formula  symmetry  system  method  remark  result
reaction SiH3CH3* → CH3* + SiH3* on Si-terminated PtSi(011) (axes b < a < c) precovered with 17.7 Pt per nm²  -  supercell area of 1.58 nm²  harmonic transition-state theory on r²SCAN+rVV10//rev-vdW-DF2  the same calculation in rev-vdW-DF2 missed its lab check on clean surfaces' barriers; only an estimate, as no saddle converged  log10 of the probability of reaction per surface impingement from the gas at 300 °C -3.9
In-Ga-Zn oxide (amorphous, 2:3:1 metal atomic ratio)  -  O atom (bonded to 2 Ga and 1 Zn at 1.83 to 1.99 Å), pristine, quenched model 4  HSE06 on r²SCAN geometries  such values missed their lab check; a learned potential made the glass  ¹⁷O quadrupole coupling C_Q (eQV_zz/h) 5.96 MHz
In-Ga-Zn oxide (amorphous, 5:1:6 metal atomic ratio)  -  O atom (neighbours Ga at 1.88 Å (which has 4 O), Ga at 1.88 Å (4 O), In at 2.37 Å (5 O), In at 2.48 Å (6 O); 2.46 Å from the defect) at interstitial H (charge -1; as H on metal; nearest metals In at 1.8 Å, Ga at 2.2 Å, Zn at 2.6 Å, Zn at 2.7 Å and Ga at 2.9 Å)  HSE06 ΔSCF on r²SCAN geometries  not checked against measurements; a learned potential made the glass; usually not the lowest form at this charge; without the cell's charged background, about 0.2 eV higher per unit of positive charge  XPS chemical shift ΔE$_{b}$ of the O 1s level relative to its mean in the defect-free film 0.68 eV
MoP (molybdenum phosphide)  P-6m2, hexagonal  Zn diffusing by the vacancy mechanism, substitutional on the P site, paired with a P vacancy, chemical potentials limited by the elemental phases or spontaneous vacancy formation, competing compounds neglected  r2SCAN  this method missed its lab check; diffusion in real samples may be far faster  diffusion activation energy at the equilibrium vacancy concentration under Mo-rich conditions 3.75 eV; diffusion activation energy at the equilibrium vacancy concentration under P-rich conditions 5.17 eV
hexagonal GeO$_{2}$  -  complex formed by a Hf-for-Ge substitution and a H interstitial, charge 0, spin 1/2, about C1 symmetry, nucleus: H with 1 O at 0.98 Å, part of the defect, 2.73 Å from the atom with the most spin  r²SCAN on HSE06 geometries  this charge is never the stable one  A$_{iso}$(¹H) 17.0 MHz; ¹H dipolar hyperfine coupling T (A∥ = a$_{iso}$ + 2T) 8.21 MHz; atomic spin population (Voronoi partitioning) 0.017 electrons
MgZnSe2  P-4m2  interstitial Cr, an ordered alloy  HSE06  -  closest chromium–selenium distance, charge state +2 2.64 Å; closest chromium–selenium distance, charge state +1 2.54 Å
gas-phase reaction MoO2(acac)2 + SiH(NH2)3 → MoH(O)(OSi(NH2)3)(acac)2  -  second reactant: a molecular model of a hydride on nitride; surface modeled: silicon nitride; acac: acetylacetonate  ωB97X-D3(BJ)  a species has a lower, rearranged form  Hirshfeld atomic charge q(Mo) in the product 0.85 e; Hirshfeld atomic charge q(Si) in the product 0.45 e
Si–O scission in SiO$_{2}$ by F⁻(aq) with NH$_{4}$⁺(aq) (cluster model: Si(OSiH$_{3}$)$_{2}$(OH)-OH)  -  3 extra explicit H2O, [preassociated etchant] = 1 M, associative mechanism  LC-ωPBE-D3(BJ)/SMD//B3LYP-D4  this method missed its lab check  ΔG(TS3, Si–O cleavage + H transfer) vs. separated reactants at 25 °C 67.9 kJ/mol; free energy of the product complex with respect to the isolated reactants at 25 °C 24.9 kJ/mol